| Compound | Symmetry | Case | Method | Remark | Result |
|---|---|---|---|---|---|
| Fe1 Mo1 | R-3m, No. 166 | - | r²SCAN | - | largest atom-resolved magnetic moment 2.71 μ_B; magnetisation μ0M 0.00 T; magnitude of the spin polarisation of the Fermi-level density of states 0.00 %; energetic preference for ferromagnetism over the lowest-lying alternative ordering -37 meV per magnetic atom |
| Al15 C12 Fe1 | R3m, No. 160 | - | r²SCAN | - | bulk modulus B 170 GPa |
| Bi2 S5 Si1 | Pna2_1, No. 33 | - | r2SCAN+rVV10 | - | V/N 26.1 Å³ per atom |
| Co1 Ge1 N1 S2 | Pmn2_1, No. 31 | - | PET-MAD, harmonic, on a structure that the potential relaxed and DFT didn't | - | lowest zone-center optical phonon frequency (MLIP, imaginary shown as negative) 78 1/cm; highest Γ-point phonon frequency without LO-TO splitting (machine-learning potential) 732 1/cm; lowest phonon frequency at cell-doubling wavevectors from a machine-learning potential (negative if imaginary) 43 1/cm; MLIP minimum phonon frequency ω_min (negative if imaginary, otherwise 0) 0 1/cm; highest phonon frequency from a machine-learned interatomic potential 770 1/cm; first moment of the normalised phonon DOS from a machine-learned potential 329 1/cm |
| Nb2 S4 V1 | Pnnm, No. 58 | - | r²SCAN | - | V/N 17.3 Å³ per atom |
| Cr1 Te4 V1 | Pnma, No. 62 | - | r2SCAN+rVV10 | the magnetic order is undecided | largest atom-resolved magnetic moment 3.15 μ_B; magnetisation μ0M 0.00 T; magnitude of the spin polarisation of the Fermi-level density of states 0.00 %; energetic preference for ferromagnetism over the lowest-lying alternative ordering -3 meV per magnetic atom |
| Y2BiNiO6 | P1 | - | r2SCAN+U+rVV10 | the magnetic order is undecided | largest atom-resolved magnetic moment 1.69 μ_B; energetic preference for ferromagnetism over the lowest-lying alternative ordering 0.0 meV per magnetic atom |
| In1 N1 Ta1 | P-3m1, No. 164 | - | r²SCAN | - | E_form -0.33 eV atom⁻¹ |
| Li1 Mo6 N12 V3 | P2_1/c, No. 14 | - | PBEsol | - | V/N 9.7 Å³ per atom |
| Co1 Li2 Sn5 | C2, No. 5 | double counting: fixed, bands: pbesol, kelvin: 600 | PBEsol+DMFT at 600 K with a fixed double counting, paramagnetic | - | paramagnetic DMFT band gap 0.0 eV; ratio of the DMFT effective mass to the band mass 1.29; Sommerfeld parameter γ per f.u. in dynamical mean-field theory (DMFT) 12.9 mJ/(mol K²); largest dynamically screened local magnetic moment along a single axis in the paramagnetic phase (DMFT) 0.36 μ_B; largest equal-time local moment along one axis in DMFT 1.42 μ_B |
| Cs1 Te2 Ti1 | P-3m1, No. 164 | - | r²SCAN | - | V/N 34.2 Å³ per atom |
| C1 Fe3 Ti5 | P4/mmm, No. 123 | - | PBEsol | - | E_form -0.49 eV atom⁻¹ |
| YBiHfO5 | P21/c | - | r2SCAN+rVV10 | - | total magnetic moment per atom 0.00 μ_B/atom |
| Mn2 Sc2 Se5 | C2/c, No. 15 | - | r2SCAN+rVV10 | - | largest atom-resolved magnetic moment 4.27 μ_B; magnetisation μ0M 0.00 T; energetic preference for ferromagnetism over the lowest-lying alternative ordering -93 meV per magnetic atom |
| Ag2 Cu2 O5 Se1 | P4/mbm, No. 127 | - | r2SCAN+rVV10 | - | E_form -0.34 eV atom⁻¹ |
| BePtSe3 | Pm | - | r2SCAN+rVV10 | - | density 6.50 g/cm^3; energy above the convex hull of competing phases 191 meV per atom; cohesive energy of the solid 4.07 eV atom⁻¹ |
| Fe5 Ge1 Zr1 | P4/nmm, No. 129 | - | r²SCAN | - | largest atom-resolved magnetic moment 2.85 μ_B; magnetisation μ0M 1.57 T; magnitude of the spin polarisation of the Fermi-level density of states 53 %; energetic preference for ferromagnetism over the lowest-lying alternative ordering 18 meV per magnetic atom |
| Co1 Ni2 Sb4 Ti1 | P2/m, No. 10 | - | r2SCAN+rVV10 | - | largest atom-resolved magnetic moment 1.05 μ_B; magnetisation μ0M 0.00 T; magnitude of the spin polarisation of the Fermi-level density of states 0.00 %; energetic preference for ferromagnetism over the lowest-lying alternative ordering -22 meV per magnetic atom |
| Hg4 O4 Si1 | P-1, No. 2 | - | r2SCAN+rVV10 | - | V/N 17.5 Å³ per atom |
| LuMnF6 | I4/mmm | - | r2SCAN+U | - | largest atom-resolved magnetic moment 3.31 μ_B; magnetisation μ0M 0.00 T; energetic preference for ferromagnetism over the lowest-lying alternative ordering -1 meV per magnetic atom |
| suolunite (Ca2Si2O5(OH)2·H2O) | Fdd2 | - | diffusion Monte Carlo on cohesion (with LDA's fixed nodes) | - | atomisation energy per atom calculated with diffusion QMC 5.26 eV atom⁻¹ |
| Al2 Mg1 N4 Si1 | Pmn2_1, No. 31 | - | r²SCAN | - | density 3.22 g/cm^3; cohesive energy of the solid 5.59 eV atom⁻¹ |
| Mg1 Mn1 O4 Sc1 | C2/c, No. 15 | - | r2SCAN+U | - | calculated band gap 2.11 eV |
| Al4 La1 Rh1 Si2 Y1 | P4/nmm, No. 129 | - | r²SCAN | - | density 4.67 g/cm^3; energy above the convex hull of competing phases 21 meV per atom; cohesive energy of the solid 4.90 eV atom⁻¹; density of states at the Fermi level 0.28 per eV per atom |
| Fe1 Mg1 Ni1 Se4 Sn1 | P6_3mc, No. 186 | - | r2SCAN+rVV10 | - | V/N 20.1 Å³ per atom |
| Au1 Ge1 Nb1 O5 | Pbca, No. 61 | - | r²SCAN | - | E_form -1.87 eV atom⁻¹ |
| Pd2FeGa | I4/mmm | - | r²SCAN | - | E_form -0.37 eV atom⁻¹ |
| As2 Fe2 Lu2 N6 Nb2 S1 Sr3 | I4/mmm, No. 139 | - | r²SCAN | - | E_form -1.36 eV atom⁻¹ |
| Al9 Fe2 | P2_1/c, No. 14 | double counting: fixed, bands: pbesol, kelvin: 600 | PBEsol+DMFT at 600 K with a fixed double counting, paramagnetic | - | paramagnetic DMFT band gap 0.0 eV; ratio of the DMFT effective mass to the band mass 1.17; Sommerfeld parameter γ per f.u. in dynamical mean-field theory (DMFT) 17.0 mJ/(mol K²); long-lived local magnetic moment (DMFT) 0.20 μ_B; largest equal-time local moment along one axis in DMFT 1.61 μ_B |
| Bi1 Co2 Se5 Y1 | Pm, No. 6 | - | r2SCAN+rVV10 | - | V/N 24.1 Å³ per atom |
| α-Ti3O5 | - | - | r²SCAN | - | shear modulus of elasticity 68 GPa; tensile modulus 183 GPa |
| P1 Sb1 V6 | Pmna, No. 53 | - | r²SCAN | - | density 7.06 g/cm^3; energy above the convex hull of competing phases 38 meV per atom; cohesive energy of the solid 4.71 eV atom⁻¹; density of states at the Fermi level 0.47 per eV per atom |